First-principles data

When the (Al_Ti + Hᵢ) complex in rutile (titanium dioxide) (charge -1, spin 1/2, about C1 symmetry, nucleus: Ti with 6 O at 1.97 to 2.04 Å, with the most spin) is calculated with r2SCAN on HSE06 geometries (remark: hardly checked against measurements for such a metal; much of the isotropic part may be the PAW potential's error; the orbital term is left out, and may be large; in a test radical the isotropic part was over 25% off the all-electron value), the A_iso(⁴⁷Ti) is 8.30 MHz.
We ran r2SCAN on HSE06 geometries on the (Al_Ti + Hᵢ) complex in tetragonal strontium titanate (space group I4/mcm) (charge +1, spin 1/2, about C1 symmetry, nucleus: Ti with 6 O at 1.84 to 2.17 Å, 2.17 Å from the atom with the most spin) (remark: some of the distortion may be the host's own; in a test radical the isotropic part was over 25% off the all-electron value) and found that its A_iso(⁴⁷Ti) is 1.50 MHz and its dipolar hyperfine constant T for ⁴⁷Ti (A∥ = a_iso + 2T) is -0.24 MHz.
We ran HSE06 on the (C_O + Ti_Ga) complex in beta-gallium oxide (space group C2/m) (charge 0, spin 1/2, on the Ga site with 6 O at a mean 2.00 Å and the O site with 3 Ga at a mean 1.87 Å, about Cs symmetry, nucleus: Ti with 1 C at 1.91 Å and 5 O at 1.92 to 2.15 Å, part of the defect, 1.91 Å from the atom with the most spin) (remark: transition-metal guests' couplings missed their lab check; this charge is never the stable one; much of the isotropic part may be the PAW potential's error; the orbital term is left out, and may be large) and found that its A_iso(⁴⁷Ti) is 4.80 MHz.
We ran DD-PBE0 on HSE06 geometries on the point defect Ti_Hf in tetragonal hafnium silicate (HfSiO₄) (space group I4₁/amd) (charge +1, spin 1/2, about C1 symmetry, nucleus: Ti with 7 O at 1.93 to 2.23 Å, part of the defect, 2.82 Å from the atom with the most spin) (remark: transition-metal guests' couplings missed their lab check) and found that its A_iso(⁴⁷Ti) is 1.25 MHz and its dipolar hyperfine constant T for ⁴⁷Ti (A∥ = a_iso + 2T) is -0.14 MHz.